GaTeI (P3m1); r2SCAN+D4; exfoliation energy: 13.0 meV/Å²
Cl1 Cr1 Se1 (Pmma); r2SCAN+rVV10; exfoliation energy: 15.6 meV/Å²
α-SnSe (Pnma); r2SCAN+rVV10; exfoliation energy: 32.1 meV/Å²
γ-GaSe; r2SCAN+rVV10; exfoliation energy: 15.0 meV/Å²
S1 Se1 Ta1 (R3m); rev-vdW-DF2; exfoliation energy: 24.7 meV/Å²
Cd7 Cl2 Se6 (P4̄m2); r2SCAN+rVV10; exfoliation energy: 17.5 meV/Å²
ordered GeAs₀.₅P₀.₅ (Pnma); r2SCAN+D4; exfoliation energy: 14.4 meV/Å²
Hf1 I1 N1 (Pmmn); r2SCAN+D4; exfoliation energy: 10.9 meV/Å²
NbTe4I (C2/c); r2SCAN+D4; exfoliation energy: 14.7 meV/Å²
Br1 Hg2 (C2/m); r2SCAN+D4; exfoliation energy: 22.3 meV/Å²
NbSCl (P63mc); vdW-DF-cx; exfoliation energy: 26.4 meV/Å²
Hf1 S6 Sn2 (P3̄1m); r2SCAN+rVV10; exfoliation energy: 15.6 meV/Å²